Calculated properties

r2SCAN+rVV10 gives the reaction Al* + SiCl4(g) → [1 Si in Al's place, with 1 Cl adsorbed]* + AlCl3(g) at a top Al atom (originally bonded to 3 O) on clean (0001) facet of α-Al2O3 (1.37 nm² surface cell) (remark: not checked against measurements) a conversion reaction energy of -1.77 eV.
HSE06-D3(BJ)//r2SCAN+rVV10 predicts that the reaction Zn* + MoF6(g) → [1 Mo in Zn's place, with 4 F adsorbed]* + ZnF2(g) at a top Zn atom (originally bonded to 3 O) on clean (10-10)-oriented slab of wurtzite ZnO (1.34 nm² surface cell) (remark: not checked against measurements) has a conversion reaction energy of -1.63 eV.
r2SCAN+rVV10 gives the reaction Sn* + NbF5(g) → [1 Nb in Sn's place, with 1 F adsorbed]* + SnF4(g) at a top Sn atom (originally bonded to 5 O) on adsorbate-free rutile-type SnO2(110) (1.29 nm² surface cell) (remark: not checked against measurements; sensitive to the slab's thickness) a conversion reaction energy of 0.75 eV.
ωB97M-V//r2SCAN+rVV10 gives the reaction Mg* + TiF4(g) → [1 Ti in Mg's place, with 2 F adsorbed]* + MgF2(g) at a top Mg atom (originally bonded to 5 O) on pristine MgO(100) surface (1.41 nm² surface cell) (remark: not checked against measurements) a conversion reaction energy of 0.95 eV.
ωB97M-V//r2SCAN+rVV10 gives the reaction Zr* + 2 Ga(CH3)3(g) → [2 Ga in Zr's place, with 2 CH3 adsorbed]* + Zr(CH3)4(g) at a top Zr atom (originally bonded to 6 O) on clean m-ZrO2(-111) (1.33 nm² surface cell) (remark: not checked against measurements) a conversion reaction energy of 3.39 eV.
RPBE//r2SCAN+rVV10 gives the reaction Ca* + WF6(g) → [1 W in Ca's place, with 4 F adsorbed]* + CaF2(g) at a top Ca atom (originally bonded to 5 O) on bare CaO(100) (1.37 nm² cell) (remark: not checked against measurements) a conversion reaction energy of -4.06 eV.
rev-vdW-DF2//r2SCAN+rVV10 predicts that the reaction Hf* + 2 Zn(CH3)2(g) → [2 Zn in Hf's place]* + Hf(CH3)4(g) at a top Hf atom (originally bonded to 6 O) on clean m-HfO2(-111) (1.31 nm² surface cell) (remark: not checked against measurements) has a conversion reaction energy of 5.06 eV.
rev-vdW-DF2//r2SCAN+rVV10 gives the reaction Cr* + SiCl4(g) → [1 Si in Cr's place, with 1 Cl adsorbed]* + CrCl3(g) at a top Cr atom (originally bonded to 5 O) on pristine Cr2O3(01-12) surface (1.32 nm² surface cell) (remark: not checked against measurements) a conversion reaction energy of 0.37 eV.
rev-vdW-DF2//r2SCAN+rVV10 gives the reaction Ti* + NbCl5(g) → [1 Nb in Ti's place, with 1 Cl adsorbed]* + TiCl4(g) at a top Ti atom (originally bonded to 5 O) on bare rutile TiO2(110) (1.15 nm² cell) (remark: not checked against measurements; sensitive to the slab's thickness) a conversion reaction energy of -0.71 eV.
HSE06-D3(BJ)//r2SCAN+rVV10 predicts that the reaction Ni* + TaCl5(g) → [1 Ta in Ni's place, with 3 Cl adsorbed]* + NiCl2(g) at a top Ni atom (originally bonded to 5 O) on pristine NiO(100) surface (1.38 nm² surface cell) (remark: not checked against measurements) has a conversion reaction energy of -2.42 eV.
rev-vdW-DF2//r2SCAN+rVV10 gives the reaction Cu* + TiF4(g) → [1 Ti in Cu's place, with 3 F adsorbed]* + CuF(g) at a top Cu atom (originally bonded to 1 O) on pristine Cu2O(111) surface (1.24 nm² surface cell) (remark: not checked against measurements; a state may be metastable; its electronic state is in doubt; the new atom lies far from the old one's site) a conversion reaction energy of 1.76 eV.
rev-vdW-DF2//r2SCAN+rVV10 gives the reaction Ga* + TaCl5(g) → [1 Ta in Ga's place, with 2 Cl adsorbed]* + GaCl3(g) at a top Ga atom (originally bonded to 3 O) on Ga2O3(010) (β phase, bare surface) (1.37 nm² surface cell) (remark: not checked against measurements; the surface is metastable, as it has a lower form) a conversion reaction energy of -4.03 eV.